Calculated properties

Formula	Symmetry	System	Functional	Remark	Result
FeCo3	P4/mmm	(100) surface, ending in half a plane of Co over FeCo	r²SCAN	-	local magnetic moment of the topmost Co atoms 2.00 μB; local magnetic moment of the topmost Fe atoms 3.02 μB
CaMnSi2O6	C2/c	(110) surface, ending in O over Mn	r2SCAN+U	-	local magnetic moment of the topmost Mn atoms 4.02 μB
MnWO4	P2/c	(110) surface, ending in O over O	r2SCAN+U	-	local magnetic moment of the topmost Mn atoms 4.07 μB
Heusler Ru₂MnGa(111) surface	-	terminated by a half-occupied layer of Ga over Ru	r²SCAN	-	local magnetic moment of the topmost Mn atoms 3.37 μB
BaMn₂Sn₂(001) surface	No. 139	terminated by a half-occupied layer of Ba over Sn	r²SCAN	-	local magnetic moment of the topmost Mn atoms 4.12 μB
K₂MnS₂(130) surface	No. 72	terminated by K over a half-occupied layer of S and KS	r2SCAN+rVV10	-	local magnetic moment of the topmost Mn atoms 4.00 μB
orthorhombic Mn₂B(010) surface	-	terminated by Mn over Mn₂B₂	r²SCAN	-	local magnetic moment of the topmost Mn atoms 3.41 μB
L12 Ni₃Al(111) surface	-	terminated by Ni₃Al over Ni₃Al	r²SCAN	-	local magnetic moment of the topmost Ni atoms 0.46 μB
TbCo4B4	P42/nmc	(101) surface, ending in half a plane of Tb2B2 over Co, Co2B3, Co, Co, Co2B3, Co, Tb2B2 and Co	r²SCAN	4f moments left out	local magnetic moment of the topmost Co atoms 0.93 μB
VOCl(001) surface	No. 59	terminated by Cl over V	r2SCAN+U+rVV10	-	local magnetic moment of the topmost V atoms 1.51 μB
Nb₆MnRh(211) surface	No. 200	terminated by 2 Nb over Nb₂MnRh	r²SCAN	-	local magnetic moment of the topmost Mn atoms 3.95 μB
YFe2Si2	I4/mmm	(001) surface, ending in half a plane of Y over Si	r²SCAN	-	local magnetic moment of the topmost Fe atoms 2.56 μB